Computed values

Crystal, Case, Method, Remark, Result
amorphous In-Ga-Zn oxide (In:Ga:Zn = 2:3:1), "In atom (bonded to 6 O; 3.57 Å from the defect) at an O vacancy (charge +2; the missing O was bonded to 1 In and 2 Ga; nearest metals Ga at 1.9 Å, In at 2.0 Å, Ga at 2.2 Å, In at 2.9 Å and Ga at 3.6 Å)", r²SCAN, "such values missed their lab check, which had only other elements; a learned potential made the glass; includes a lasting rearrangement of the glass", quadrupole coupling constant C_Q of ¹¹⁵In 44 MHz; EFG asymmetry parameter η 0.58
4H-SiC(11-20)/SiO2 interface structure, O atom (bonded to 2 Si at 1.64 to 1.65 Å with an angle of 139°; 2.1 Å from the defect's centre; 1.1 Å into the amorphous SiO2 from the interface) at a Si vacancy (charge -2; 0.7 Å into the 4H-SiC from the interface) in a stack, r2SCAN ΔSCF on HSE06 geometries, atoms' shifts narrowly missed their lab check; one small model of the interface; atoms move off their sites; not converged with the cell's size, O 1s core-level shift with respect to the mean binding energy in the interior of a-SiO2 without the defect -1.43 eV